Simulation summary

Formula & Space group & System & Theory & Remark & Result \\
\hline
WC-type tungsten mononitride & - & vanadium-for-W substitution, 1 out of 18 & PBE & - & density of states within about 0.4 eV of the Fermi level 0.530 states/eV per atom \\
TaNbTe8 & P422 & (100)-oriented surface, thickness t = 6.6 Å & RPBE & doubtful: it includes the strain energy of another functional's geometry & surface energy 0.05 J/m² \\
rock-salt ZnO & Fm-3m & (001) surface, 4.3 Å film & MACE-MPA-0 (machine-learned potential) & - & surface energy 0.65 J/m² \\
BiSbTe2Se & R3m & nanosheet, 2 ML & HSE06@PBE & doubtful & electron affinity 4.85 eV \\
AlAg & R-3m & - & EAM (force field) & doubtful: it relaxed to a cell whose proportions differ from the given one's by over 8% & volume 16.6 Å³ per atom \\
Sc4InN5 & Immm & (010)-oriented surface, thickness t = 9.0 Å & r2SCAN & - & mean distance to the nearest neighbour 2.217 Å; distance between the film's outermost nuclei 6.889 Å; shortest distance between two atoms 2.182 Å \\
TiIrO4 & Cmmm & neutral N interstitial, 24-atom cell & PBE & - & density of states within about 0.4 eV of the Fermi level 0.329 states/eV per atom \\
MoWIr2O8 & P-1 & - & PBEsol & - & volume 11.0 Å³ per atom \\
Ge3N4 (germanium nitride) & - & slab cut parallel to the (0001) plane, thickness ≈ 8 Å, As substituted for the outermost N & LDA & - & electron affinity 4.92 eV \\
MgAg2Al & Fm-3m & (110) surface, 9.2 Å film & PBE+D3(BJ) & doubtful: it includes the strain energy of another functional's geometry & surface energy 1.29 J/m² \\
In2NAs & Pmn21 & (100)-oriented surface, thickness t = 5.8 Å & r2SCAN & - & electron affinity 4.46 eV \\
Co3Ir & P63/mmc & (0001) surface, 8.2 Å film & r²SCAN+rVV10 & - & density of states within about 0.2 eV of the Fermi level 0.557 states/eV per atom; spin polarisation near the Fermi level -57.53 %; largest spin moment on one atom 2.043 μB \\
Ba2LaNbO6 & C2/m & (010)-oriented surface, thickness t = 12.3 Å & PBEsol & doubtful: it includes the strain energy of another functional's geometry & surface energy 1.07 J/m² \\
Cd2Cl3Br & P3m1 & point defect S_Br, 1 out of 4 & PBE+D3(BJ) & - & net spin moment of the cell 1 μB; largest spin moment on one atom 0.451 μB \\
NbSn2S6 & P-3m1 & point defect Cl_S (site 1 of 3), 1 out of 24 & MACE-MPA-0 (machine-learned potential) & doubtful: it includes the strain energy of another functional's geometry & substitution energy -0.24 eV \\
NiRu3Si8 & Pm-3m & - & PBE & - & energy of mixing from NiSi2 and RuSi2 in the Fm-3m structure -38.05 meV/atom \\
In3AlN4 & Pm & point defect In_Al^{×}, 32-atom simulation cell, with respect to the elemental phases & SevenNet-0+D3(BJ) (machine-learned potential) & - & formation energy 2.51 eV \\
Bi2RuFeO6 & R3 & Si substituting for Bi (site 2 of 2), 1 in 6 & r2SCAN & not the ground state; doubtful: it includes the strain energy of another functional's geometry & substitution energy -1.46 eV \\
Al5GaN6 & P31m & (10-10)-oriented surface, thickness t = 9.4 Å & HSE06@PBE & - & theoretical smallest direct gap 4.106 eV \\
Ga5P2As2Sb & Cm & (010)-oriented surface, thickness t = 8.0 Å & LDA & - & electron affinity 4.18 eV \\
Si4Ge2CSn & P3m1 & - & GFN1-xTB (tight binding) & - & density of states within about 0.4 eV of the Fermi level 0.211 states/eV per atom; highest zone-centre vibration of the computed cell 513.8 cm⁻¹; energy of mixing from Si4Ge3Sn and Si4C3Sn in the P3m1 structure 177.8 meV/atom \\
TaS (tantalum monosulfide) & P-6m2 & (11-20)-oriented surface, thickness t = 8.2 Å & PBE & - & mean distance to the nearest neighbour 2.487 Å; distance between the film's outermost nuclei 6.997 Å; shortest distance between two atoms 2.437 Å \\
CaIn2Si2 & P2 & As substituting for Si (5-fold site), 1 in 12 & r2SCAN & doubtful: it includes the strain energy of another functional's geometry & substitution energy -1.05 eV \\
L12 Ni3Fe & - & (111)-oriented surface, thickness t = 8.0 Å & MACE-MPA-0 (machine-learned potential) & - & surface energy 2.30 J/m² \\